Formula, System, Functional, Remark, Product-state bond length of the newly formed V–C bond [Å]
SiO2(101) surface (α-cristobalite) bearing 4.9 OH/nm² as single silanols, "reaction O-V(NMe2)3* → O-V(NMe2)(NMeCH2)* + HNMe2 (hydrogen transfer between ligands; following O-H* + V(NMe2)4 → O-V(NMe2)3* + HNMe2; the grafted V is bonded to one O of the surface), slab model with a 1.63 nm² lateral cell", r2SCAN+rVV10, the reference surface isn't in its lowest form, 2.02